First-principles data

1. Sc4SbSe2 (Cmcm), neutral antimony vacancy (V_{Sb}), Sb-rich limit: r2SCAN (remark: Another defect let the crystal relax to a form that is 6 meV per atom lower, so the crystal may be unstable, though in a metal so small a gain may come from the sampling of k-points) unrelaxed E_form 4.15 eV, change in total magnetic moment 0.0 μB
2. LaBi3Te6 (P2_1/m), lanthanum vacancy (V_{La}): r2SCAN+rVV10 with HSE06 band edges (remark: further charges may be stable) ZPL energy for electron capture by the -1 charge state 0.63 eV, Franck–Condon shift for electron capture at charge -1 0.56 eV, mean phonon energy ħω for electron capture at q = -1 11 meV, lower bound on the Huang–Rhys factor S for electron capture in charge state -1 50.0, classical ΔEb for nonradiative electron capture at charge -1 0.00 eV
3. Co3InSnS2 (R-3m), (01-12) slab, CoInSn termination above S: r2SCAN WF 4.29 eV
4. Na6MnO4 (P6_3mc), (10-10) slab, Na termination above 2 Na: r2SCAN+U calculated Eg(surface) 0.42 eV
5. monoclinic Cu2GeS3 (Cc), Al on Ge's site, in the growth that favours it most: r2SCAN with HSE06 band edges formation energy with the Fermi level at midgap 0.25 eV
6. TlCu4S3 (P4/mmm): r2SCAN average volume per atom 17.5 Å^3/atom
7. Sr2(NO3)(OH)3 (P-62m), barium incorporated on the strontium sublattice (Ba_{Sr}), assuming phase equilibrium with the bulk decomposition products: r2SCAN with HSE06 band edges ΔEf(q = 0) with the Fermi energy at the VBM 0.37 eV
8. Fe0.75In0.25PO4 (Cmcm), randomly mixed alloy: r2SCAN+U ΔEf -2.23 eV per atom
9. B-tantalum pentoxide, boron incorporated on the tantalum sublattice (B_{Ta}), at the allowed chemical potentials that minimize its formation energy: r2SCAN with HSE06 band edges formation energy with the Fermi level at midgap 2.35 eV
10. nickel oxide (NiO) (Fm-3m): r2SCAN+U ΔEf -1.23 eV per atom; vs experiment: formation enthalpy -239.7 kJ/mol (rocksalt, 298 K)
11. Cs2GeCl6 (Fm-3m), (110) surface, ending in 2 Cl over Cs2GeCl2: r2SCAN+rVV10 surface energy γ 0.22 J m-2
12. Zn3BeTe4 (I-42m), aluminum incorporated on the zinc sublattice (Al_{Zn}), defect at 4d (0, 0.5, 0.25), synthesis conditions under which it forms most readily: r2SCAN+rVV10 with HSE06 band edges formation energy with the Fermi level at midgap 0.56 eV
13. ordered Ga0.75Al0.25Sb (P-43m), antimony vacancy (V_{Sb}): r2SCAN+rVV10 with HSE06 band edges (remark: further charges may be stable) ZPL energy for electron capture by the -2 charge state 0.55 eV, Franck–Condon shift for electron capture at charge -2 0.30 eV, mean phonon energy ħω for electron capture at q = -2 17 meV, lower bound on the Huang–Rhys factor S for electron capture in charge state -2 17.5, classical ΔEb for nonradiative electron capture at charge -2 0.05 eV
14. Al4CON2 (I-42m), (101) surface, ending in half a plane of O over Al, from the bulk band edges: HSE06 ionization energy 5.87 eV
15. WS2, Co migration by the interstitial mechanism, bulk 2H, charge 0, unpaired electrons: 1: RPA+ on HSE06's orbitals (remark: The program warned of gap_may_close; this method missed its lab check) migration energy within the (0 0 1) plane 0.90 eV
16. ordered Mg0.75Zn0.25O (Pmmm), nitrogen incorporated on the oxygen sublattice (N_{O}), Wyckoff 2s, x = 0.5, y = 0, z = 0.24: HSE06 trap level Et − Ev (+/0) 0.69 eV, trap depth Ec − Et (+/0) 4.18 eV, trap level Et − Ev (0/-) 1.58 eV, trap depth Ec − Et (0/-) 3.30 eV